Formula; Symmetry; System; Theory; Result
Ag2CuPS4; Ama2; -; r2SCAN meta-GGA; average electron effective mass 0.23 mₑ
Bi2O2ClBr; -; ultrathin sheet; DFT-LDA; lowest zone-center optical phonon frequency (negative if imaginary) 75.39 cm-1
Ti2GaC; R3m, rhombohedral; -; SOGGA11; ΔHf -0.87 eV/atom
Np3Se4; I-43d, cubic; -; MVS; magnetization M 1.85 μB per atom
SrAg3; R-3m, rhombohedral; -; HSE06 hybrid DFT; ΔHf -0.17 eV/atom
MgAg2TeSe4; Imma, orthorhombic; -; SevenNet-0 (machine-learned potential); volume per atom 23.2 Å^3/atom
LiNi2IO6; R3, rhombohedral; -; PET-OMat-S (machine-learned potential); "modulus of rigidity (Hill average) 56.11 GPa; VRH Young's modulus 141.9 GPa; elastic stiffness coefficient c11 209.6 GPa; elastic stiffness coefficient c12 79.53 GPa; elastic stiffness coefficient c13 41.51 GPa; elastic stiffness coefficient c33 170.7 GPa"
lithium metatantalate (LiTaO3); Pnma, orthorhombic; at 3 GPa; HSE06 hybrid DFT; average electron effective mass 0.99 mₑ
ordered Sn0.1Ge0.1Si0.8; Imm2, orthorhombic; -; SCAN+rVV10; volume per atom 21.4 Å^3/atom
BaLaPt4; F-43m, cubic; -; r2SCAN meta-GGA; "Poisson's ratio (Voigt–Reuss–Hill average) 0.350; longitudinal wave velocity of the polycrystalline aggregate 3.711 km/s; polycrystalline shear wave velocity 1.780 km/s; elastic Debye temperature θD 217.7 K"
Hg2CdSTe2; I-4m2, tetragonal; -; Stillinger-Weber (force field); lowest zone-center optical phonon frequency (negative if imaginary) 54.12 cm-1
oxygen (O); Cmme, orthorhombic; -; PBEsol+D3; theoretical Eg^dir 1.303 eV